Calculated properties

- Ti4AuZn (P4/mmm), Nb substituting for Ti (next to 8 Ti and 4 Zn), 1 in 16: N12 electronic DOS in a window of about ±0.4 eV centered on the Fermi energy 0.899 states/eV per atom
- W2Co2Cu3Ni (Fmmm): DFT-r2SCAN electronic DOS in a window of about ±0.4 eV centered on the Fermi energy 1.125 states/eV per atom, Voigt–Reuss–Hill shear modulus 40.46 GPa, Young's modulus (Voigt–Reuss–Hill average) 114.9 GPa, Poisson's ratio from the Hill-averaged bulk and shear moduli 0.420, longitudinal wave speed c_L in a polycrystal 4.823 km/s, transverse acoustic velocity v_T in polycrystalline form 1.794 km/s